Calculated properties

Calculations on ZrF3* → ZrF2* + F* on Si-terminated ZrSi2(021) (c < a < b) with RPBE//rev-vdW-DF2 (remark: this method puts whole depositions too far uphill) yield a reaction energy with each species adsorbed separately of 0.26 eV.
With RPBE//r2SCAN+rVV10, we obtain for the reaction SbH* → Sb* + H* (decomposition of an adsorbed fragment; the group's H moves to a surface Ge atom that is three or more bonds from its site) bridging neighbouring atoms of two dimers in one row (Ge and Ge) on Ge(001)-(2×1) with no spectator adsorbates around the reaction site (2.56 nm² cell) (remark: not checked against measurements) a ΔrE of -0.22 eV.
Calculations on the surface reaction HCOOH(ads) → COOH(ads) + H(ads) on Ir(211) precovered with 1.6 ethylcyclopentadienyl groups per nm² (1.82 nm² cell) with RPBE//rev-vdW-DF2 (remark: not checked against measurements) yield a reaction energy with each species adsorbed separately of -1.05 eV.
With RPBE//rev-vdW-DF2, we obtain for the loss of one H atom from adsorbed CH3CH2CHC to the Rh(100) surface, leaving CH3CHCHC* and H* (remark: not checked against measurements) a reaction energy with each species adsorbed separately of 0.01 eV.
Calculations on *HCHO → *CH2 + *O on PF3*-precovered Mo(110), 3.6 PF3* nm⁻² (1.12 nm² cell) with RPBE//rev-vdW-DF2 (remark: not checked against measurements) yield a reaction energy with each species adsorbed separately of -1.73 eV.
With rev-vdW-DF2, we obtain for HCOOH(ads) → COOH(ads) + H(ads) on Ru(0001) at a F precoverage of 11.8 nm⁻² (1.02 nm² cell) (remark: not checked against measurements) a reaction energy with each species adsorbed separately of 1.00 eV.
Calculations on the reaction Zn-O + HCl → Zn-Cl + H-O of one molecule with one Zn-O bond in amorphous phase of InGaZnO4 (at one 2.05 Å bond picked for a low transition state, with the attacked Zn bonded to 4 O, and the leaving O to 2 Ga and 2 Zn at angles of 99°, 113° and 126° to the bond) with PBE0-D3(BJ) on r2SCAN+rVV10 geometries (remark: the same calculation in r2SCAN+rVV10 missed its lab check on reaction energies; a learned potential made the glass; other bonds change too; the search is unsure in glasses with a metal; the molecule falls apart with no barrier) yield a ΔE_rxn (vs. free molecule + empty glass, negative = favourable) of -0.35 eV.
Calculations on the step in which adsorbed CH2C(O)CHC(O)O and adsorbed O react to give adsorbed CHC(O)CHC(O)O and adsorbed OH on Pt(111) with rev-vdW-DF2 (remark: not checked against measurements) yield a reaction energy with each species adsorbed separately of 0.34 eV.
With optB88-vdW//rev-vdW-DF2, we obtain for CH3CH(CH3)NCH2* → CH3CH(CH3)NCH* + H* on the Al-terminated NiAl(100) surface (remark: not checked against measurements) a reaction energy with each species adsorbed separately of -0.39 eV.
Calculations on the reaction Ta-O + H2S → Ta-SH + H-O of one molecule with one Ta-O bond in amorphous phase of Ta2O5 (lowest found in a search over such bonds) with r2SCAN on r2SCAN+rVV10 geometries (remark: the same calculation in r2SCAN+rVV10 missed its lab check on reaction energies; a learned potential made the glass; the search is unsure in glasses with a metal; the attacked bond doesn't fully break) yield a ΔE_rxn (vs. free molecule + empty glass, negative = favourable) of 0.32 eV.
With HSE06-D3(BJ)//r2SCAN+rVV10, we obtain for the ligand transfer F* + In(CH3)3 → CH3* + InF(CH3)2, which hands CH3 to a top Zr atom (originally bonded to 6 F) on β-ZrF4 (-111) facet (1.80 nm² cell) (remark: not checked against measurements) a ΔE (separated reactants → separated products) of 1.16 eV, a ΔE_rxn (separated reactants → adsorbed products, before desorption) of -0.90 eV and a desorption energy (E_des) of the gas-phase product of 2.06 eV.
Calculations on the reaction Si-O + H2S → Si-SH + H-O of one molecule with one Si-O bond in amorphous phase of HfSiO4 (at one 1.66 Å bond picked as typical, with the attacked Si bonded to 4 O, and the leaving O to 1 Si and 2 Hf at angles of 100° and 101° to the bond) with rev-vdW-DF2 on r2SCAN+rVV10 geometries (remark: the same calculation in r2SCAN+rVV10 missed its lab check on reaction energies; a learned potential made the glass; other bonds change too; the search is unsure in glasses with a metal) yield a ΔE_rxn (vs. free molecule + empty glass, negative = favourable) of 1.53 eV.
With RPBE//r2SCAN+rVV10, we obtain for the reaction O-H* + In(NMe2)3 → O-In(NMe2)2* + HNMe2 (first ligand exchange) on hydroxylated α-cristobalite SiO2(101) (single silanols, 4.9 OH/nm²) (1.63 nm² cell) (remark: not checked against measurements) a reaction energy from separated reactants to separated products at the most favorable site found of -1.04 eV.
Calculations on the surface reaction AlHBr* → AlH* + Br* on aluminum-terminated D023-ZrAl3(110) with r2SCAN+rVV10//rev-vdW-DF2 (remark: this method puts whole depositions too far uphill) yield a reaction energy with each species adsorbed separately of -0.11 eV.
Calculations on the reaction N-H* + N-Sn(NMe2)3* → (N)2Sn(NMe2)2* + HNMe2 (later ligand exchange; following N-H* + Sn(NMe2)4 → N-Sn(NMe2)3* + HNMe2; the grafted Sn is bonded to one NH of the surface) on β-Si3N4(0001) with 6.0 NH2 and 6.0 NH per nm² (1.50 nm² cell) with r2SCAN+rVV10 (remark: not checked against measurements; may be largely strain) yield an E(separated products) − E(initial state) of 0.59 eV, a reaction energy with the products still adsorbed of 0.23 eV and a desorption energy E_des of the gaseous product of 0.36 eV.
With r2SCAN+rVV10//rev-vdW-DF2, we obtain for hydrogen transfer from cyclo[C(CH3)N(CH3)SiHN(CH3)]* to the Ni/Si-terminated NiSi(010) surface (axes b < a < c), giving cyclo[C(CH3)N(CH3)SiN(CH3)]* + H* (remark: not checked against measurements) a reaction energy with each species adsorbed separately of 0.13 eV.
With HSE06-D3(BJ)//r2SCAN+rVV10, we obtain for the reaction Sc (adatom) + Al (top layer) → Sc (top layer) + Al (adatom) (an adatom's exchange into the top layer) on clean AlN (11-20) facet (1.07 nm² cell) (remark: not checked against measurements) a ΔrE of -1.25 eV.
With optB88-vdW//rev-vdW-DF2, we obtain for the reaction TiI* → Ti* + I* on Al-terminated Al3Ti(110) precovered with 5.7 Al(CH3) per nm² (1.4 nm² cell) (remark: this method puts whole depositions too far uphill; the layer rearranges into a lower form than its reference; the layer has a lower arrangement that the search missed; the search may have missed a lower arrangement of the layer) a reaction energy with each species adsorbed separately of 0.25 eV.
Calculations on the reaction C2H5* → CH3* + CH2* on Mo/Si-terminated tetragonal MoSi2(110) with RPBE//rev-vdW-DF2 (remark: not checked against measurements) yield a reaction energy with each species adsorbed separately of 0.20 eV.
Calculations on the formation of RuCl(CO)3* and CH3C(CH2)CH3* from Ru(CH3C(CH2)CH3)Cl(CO)3* on RuAl(110) terminated by both Al and Ru atoms with r2SCAN+rVV10//rev-vdW-DF2 (remark: this method puts whole depositions too far uphill; a ligand is bound by another atom than usual; the slab's lower magnetic state isn't used) yield a reaction energy with each species adsorbed separately of -0.29 eV.
Calculations on the reaction O-Ga(NMe2)2* + H2O → O-Ga(NMe2)(OH)* + HNMe2 (co-reactant's ligand exchange; following O-H* + Ga(NMe2)3 → O-Ga(NMe2)2* + HNMe2; the grafted Ga is bonded to one O and one OH of the surface) on hydroxylated β-Ga2O3(010) with a terminal-OH coverage of 5.8 per nm² and a bridging-OH coverage of 5.8 per nm² (1.37 nm² cell) with HSE06-D3(BJ)//r2SCAN+rVV10 (remark: not checked against measurements; other bonds change too) yield an energy of the separated products relative to the separated reactants of -0.03 eV and an E_des of the gaseous product of 0.71 eV.
Calculations on the reaction Ti(NMe2)3* → Ti(NMe2)2* + NMe2* (further dissociation; following Ti(NMe2)4 → Ti(NMe2)3* + NMe2*; the grafted Ti is bonded to three Ta of the surface) on uncovered Ta(110) surface (1.23 nm² cell) with RPBE//r2SCAN+rVV10 (remark: not checked against measurements; a structure isn't fully relaxed; the starting surface has a lower form) yield a ΔrE of 0.67 eV.
Calculations on the reaction Al(hfac)Cl2* → AlCl2* + hfac* on Al/Cu-terminated η2-CuAl(001) (axes b < c < a) (hfac: hexafluoroacetylacetonate) with r2SCAN+rVV10//rev-vdW-DF2 (remark: this method puts whole depositions too far uphill) yield a reaction energy with each species adsorbed separately of 0.94 eV.
Calculations on the reaction Al(CH3CH(CH2)CH3)3Cl* → Al(CH3CH(CH2)CH3)3* + Cl* on Al/Cu-terminated θ-CuAl2(101) with RPBE//rev-vdW-DF2 (remark: this method puts whole depositions too far uphill) yield a reaction energy with each species adsorbed separately of 0.01 eV.